Calculated properties

At the DD-r2SCAN level, the Sc–Ta complex ($\mathrm{Sc_{Hf}}$–$\mathrm{Ta_{Hf}}$) in monoclinic HfO$_{2}$ in P2$_{1}$/c (in its lowest form at each charge) (remark: the supercell may bias an open shell's anisotropy; not checked against measurements) shows a slope of the formation energy with tensile biaxial strain in the (001) plane (charge -1, Fermi level at the valence band top) of 11 meV/% and a slope of the formation energy with tensile strain under uniaxial stress along [100] (charge -1, Fermi level at the valence band top) of -45 meV/%.

According to DD-r2SCAN, Ge on Al's site next to Zr on Al's site in α-Al2O3 in R-3c (in its lowest form at each charge) (remark: the supercell may bias an open shell's anisotropy; not checked against measurements) has a slope of the formation energy with tensile biaxial strain in the (001) plane (charge -1, Fermi level at the valence band top) of -931 meV/% and a slope of the formation energy with tensile strain under uniaxial stress along [100] (charge -1, Fermi level at the valence band top) of -328 meV/%.

At the HSE06 level, the Ge–Ge complex ($\mathrm{Ge_{Zr}}$–$\mathrm{Ge_{Zr}}$) in monoclinic ZrO$_{2}$ (in its lowest form at each charge) (remark: the supercell may bias an open shell's anisotropy; not checked against measurements) shows a slope of the formation energy with tensile biaxial strain in the (001) plane (charge +1, Fermi level at the valence band top) of 409 meV/% and a slope of the formation energy with tensile strain under uniaxial stress along [100] (charge +1, Fermi level at the valence band top) of 75 meV/%.

At the HSE06 level, the N–Sr complex ($\mathrm{N_{O}}$–$\mathrm{Sr_{Hf}}$) in HfZrO$_{4}$ in Pc (an ordered alloy, in its lowest form at each charge) (remark: the supercell may bias an open shell's anisotropy; not checked against measurements) shows a slope of the formation energy with tensile biaxial strain in the (001) plane (charge 0) of -233 meV/% and a slope of the formation energy with tensile strain under uniaxial stress along [100] (charge 0) of -96 meV/%.

At the DD-r2SCAN level, Fe on Ga's site next to S on O's site in beta-Ga2O3 in C2/m (in its lowest form at each charge) (remark: the supercell may bias an open shell's anisotropy; not checked against measurements) shows a slope of the formation energy with tensile biaxial strain in the (001) plane (charge +2, Fermi level at the valence band top) of -125 meV/% and a slope of the formation energy with tensile strain under uniaxial stress along [100] (charge +2, Fermi level at the valence band top) of 23 meV/%.

According to r2SCAN, Fe on Sn's site in rutile SnO2 in P42/mnm (in its lowest form at each charge) (remark: the supercell may bias an open shell's anisotropy; not checked against measurements) has a slope of the formation energy with tensile biaxial strain in the (001) plane (charge -1, Fermi level at the valence band top) of 9 meV/% and a slope of the formation energy with tensile strain under uniaxial stress along [100] (charge -1, Fermi level at the valence band top) of 2 meV/%.

At the HSE06 level, the As–vacancy complex ($\mathrm{As_{Si}}$–$\mathrm{V_{Si}}$) in alpha-quartz SiO$_{2}$ (in its lowest form at each charge) (remark: the supercell may bias an open shell's anisotropy; depends on the cell's size; not checked against measurements) shows a slope of the formation energy with tensile biaxial strain in the (001) plane (charge 0) of -15 meV/%, a slope of the formation energy with tensile strain under uniaxial stress along [100] (charge 0, minimum over orientations) of -48 meV/% and a slope of the formation energy with tensile strain under uniaxial stress along [100] (charge 0, maximum over orientations) of 69 meV/%.